DFT results

| formula | case | theory | remark | thermochemical threshold energy at 0 K [eV] |
|---|---|---|---|---|
| gas-phase dissociative electron attachment e⁻ + AlMe3(C2H4) → AlMe2(C2H4) + CH3⁻ | - | ωB97M-V//ωB97X-D3(BJ) | not checked against measurements | 2.68 |
| gas-phase dissociative ionization e⁻ + AlMeF2 → AlF2 + CH3⁺ + 2 e⁻ | - | r2SCAN-D4//ωB97X-D3(BJ) | not checked against measurements | 13.50 |
| gas-phase negative ion formation via e⁻ + ZrH3Cl → ZrH2Cl + H⁻ | - | PBE0-D3(BJ)//ωB97X-D3(BJ) | not checked against measurements; a structure keeps a stray imaginary mode | 2.34 |
| gas-phase dissociative ionization e⁻ + Htriaz → (CH3)2CHNHNNC(CH3)2⁺ + H + 2 e⁻ | parent molecule: 1,3-diisopropyltriazene | PBE0-D3(BJ)//ωB97X-D3(BJ) | - | 9.15 |
| gas-phase electron-impact dissociative ionization e + CF3CHFCF3 → CF3CHFCF2⁺ + F + 2e | parent molecule: 1,1,1,2,3,3,3-heptafluoropropane | r2SCAN-D4//ωB97X-D3(BJ) | - | 13.85 |
| the gas-phase dissociative ionization e⁻ + CFI → CF⁺ + I + 2 e⁻ | - | ωB97M-V//ωB97X-D3(BJ) | - | 10.95 |
| gas-phase dissociative ionization e⁻ + GaH(OiPr) → GaH + OiPr⁺ (rearranged) + 2 e⁻ | - | r2SCAN-D4//ωB97X-D3(BJ) | not checked against measurements | 8.17 |
| gas-phase ion-pair formation e⁻ + InF3(OMe2) → InF3⁻ + Me2O⁺ + e⁻ | - | PBE0-D3(BJ)//ωB97X-D3(BJ) | not checked against measurements | 8.21 |
| dissociative ionization of gaseous GeCl(OH)2 into Ge(OH)2 + Cl⁺ + 2 e⁻ by electron impact | - | B2GP-PLYP-D3(BJ)//ωB97X-D3(BJ) | not checked against measurements | 14.70 |
| gas-phase dissociative ionization e⁻ + GeMeF → GeF + CH3⁺ + 2 e⁻ | - | ωB97M-V//ωB97X-D3(BJ) | not checked against measurements | 12.52 |
| gas-phase dissociative ionization e⁻ + tBuBr → CH3CBr(CH2)CH3 + H⁺ + 2 e⁻ | parent molecule: tert-butyl bromide | CCSD(T)//ωB97X-D3(BJ) | - | 17.84 |
| gas-phase dissociative ionization e⁻ + Cu(acac)2 → Cu(acac)⁺ + acac + 2 e⁻ | acac: acetylacetonato | r2SCAN-D4//ωB97X-D3(BJ) | not checked against measurements | 10.72 |